Computed values

| compound | symmetry | method | a-axis lattice constant [Å] | unit cell dimension c [Å] |
|---|---|---|---|---|
| TaW₄ | No. 87 | DFT-r2SCAN | 7.139 | 3.187 |